- Sc<sub>5</sub>RhGa<sub>4</sub> (P4/mmm, #123): PBEsol (remark: without LO-TO splitting) highest zone-center phonon 282 cm-1
- Cu<sub>2</sub>SnS<sub>2</sub>Se (Cmc2<sub>1</sub>, #36): PBEsol (remark: without LO-TO splitting) highest zone-center phonon 341 cm-1
- Sc<sub>4</sub>HfCu<sub>5</sub> (P4/mmm, #123): PET-OMAD-S (machine-learned potential) (remark: without LO-TO splitting) highest zone-center phonon 230 cm-1
- La4YCu5 (P4/mmm): PET-OMat-S (machine-learned potential) (remark: without LO-TO splitting) highest zone-center phonon 143 cm-1
- Ag<sub>3</sub>Cu<sub>7</sub> (P4/mmm, #123): EAM (force field) (remark: doubtful: it relaxed to a cell whose proportions differ from the given one's by over 8%; without LO-TO splitting) highest zone-center phonon 250 cm-1
- Fe<sub>2</sub>Rh<sub>3</sub>Cu (P-3m1, #164): r2SCAN (remark: without LO-TO splitting) highest zone-center phonon 247 cm-1
- Zn<sub>2</sub>In<sub>3</sub> (P4/mbm, #127): PET-OMat-S (machine-learned potential) (remark: without LO-TO splitting) highest zone-center phonon 153 cm-1
- Rh<sub>3</sub>GeBi<sub>2</sub> (Cmc2<sub>1</sub>, #36): PBEsol (remark: without LO-TO splitting) highest zone-center phonon 250 cm-1
- Mn<sub>5</sub>ZnGa<sub>4</sub> (P4/mmm, #123): PET-OMat-S (machine-learned potential) (remark: without LO-TO splitting) highest zone-center phonon 251 cm-1
- CdBiS<sub>2</sub>Cl (C2/m, #12): PET-OMAD-S (machine-learned potential) (remark: without LO-TO splitting) highest zone-center phonon 317 cm-1
- Pd<sub>4</sub>Te (P-42<sub>1</sub>c, #114): MACE-MPA-0 (machine-learned potential) (remark: without LO-TO splitting) highest zone-center phonon 200 cm-1
- Sc2Se3 (P21/m): PBEsol (remark: without LO-TO splitting) highest zone-center phonon 308 cm-1
- Cd<sub>2</sub>HgSe<sub>2</sub>Te (P3m1, #156): PET-OMAD-S (machine-learned potential) (remark: without LO-TO splitting) highest zone-center phonon 178 cm-1
- CsLi<sub>2</sub>Sb (Pmmn, #59): PBEsol (remark: without LO-TO splitting) highest zone-center phonon 397 cm-1
- In<sub>2</sub>GaAs<sub>2</sub>Sb (P-3m1, #164): PBEsol (remark: without LO-TO splitting) highest zone-center phonon 148 cm-1
- SrPdZnSn<sub>2</sub> (P4/nmm, #129): MACE-MPA-0 (machine-learned potential) (remark: without LO-TO splitting) highest zone-center phonon 166 cm-1
- Ba<sub>2</sub>Sr<sub>8</sub>Mg (C2/m, #12): PBEsol (remark: without LO-TO splitting) highest zone-center phonon 115 cm-1
- RhNiCu<sub>4</sub> (P4/mmm, #123): PBEsol (remark: without LO-TO splitting) highest zone-center phonon 275 cm-1
- NbFeNiGa (I-4m2, #119): PET-OMat-S (machine-learned potential) (remark: without LO-TO splitting) highest zone-center phonon 254 cm-1
- Au5Ag4Zn (P4/mmm): SevenNet-0 (machine-learned potential) (remark: without LO-TO splitting) highest zone-center phonon 146 cm-1
- Hf3TiP4 (P3m1): PBEsol (remark: without LO-TO splitting) highest zone-center phonon 404 cm-1
- BaSrBiF<sub>2</sub> (I4mm, #107): PBEsol (remark: without LO-TO splitting) highest zone-center phonon 281 cm-1
- ordered Mg<sub>0.5</sub>Hg<sub>0.5</sub>S (Cm, #8): PBEsol (remark: without LO-TO splitting) highest zone-center phonon 346 cm-1
- Zr<sub>2</sub>MoB<sub>6</sub> (P6/mmm, #191): PBEsol (remark: without LO-TO splitting) highest zone-center phonon 868 cm-1
- Ba<sub>6</sub>PtAs<sub>2</sub> (C2/m, #12): PBEsol (remark: without LO-TO splitting) highest zone-center phonon 147 cm-1
- YTlSSe (P6<sub>3</sub>mc, #186): PBEsol (remark: without LO-TO splitting) highest zone-center phonon 280 cm-1
- Hf<sub>5</sub>Bi<sub>4</sub> (I4/m, #87): PBEsol (remark: without LO-TO splitting) highest zone-center phonon 151 cm-1
- Pd<sub>5</sub>Au<sub>7</sub> (C2/m, #12): PET-OMat-S (machine-learned potential) (remark: without LO-TO splitting) highest zone-center phonon 172 cm-1
- Cs<sub>2</sub>AsF<sub>5</sub> (I4mm, #107): SevenNet-0+D3(BJ) (machine-learned potential) (remark: without LO-TO splitting) highest zone-center phonon 557 cm-1
- TaRu<sub>3</sub>Co<sub>2</sub>Al<sub>4</sub> (Amm2, #38): PET-OMat-S (machine-learned potential) (remark: without LO-TO splitting) highest zone-center phonon 373 cm-1
- BaRhB (P4/nmm): PET-OMat-S (machine-learned potential) (remark: without LO-TO splitting) highest zone-center phonon 497 cm-1
- NiCu<sub>4</sub> (I4/mmm, #139): PET-OMat-S (machine-learned potential) (remark: without LO-TO splitting) highest zone-center phonon 265 cm-1